crystal	space group	system	functional	remark	result
monoclinic HfZrS2Se2	No. 12	cell parameters taken from HfVS2Se2	GGA-PBEsol	-	density of states N(E) averaged over approximately E_F ± 0.2 eV 0.086 states/eV per atom
hexagonal CrIr5	No. 189	-	HSE06 hybrid DFT	without LO-TO splitting	highest-frequency Γ mode without LO–TO splitting 245 cm⁻¹
monoclinic BaAu2SnS2Se2	No. 5	cell parameters taken from BaAg2SnS2Se2	GGA-PBEsol	-	lowest Γ-point phonon frequency excluding acoustic modes (imaginary reported as negative) 34.53 cm⁻¹
tetragonal Zn4Si	No. 121	cell parameters taken from Au4Si	HSE06 hybrid DFT	without LO-TO splitting	highest-frequency Γ mode without LO–TO splitting 309 cm⁻¹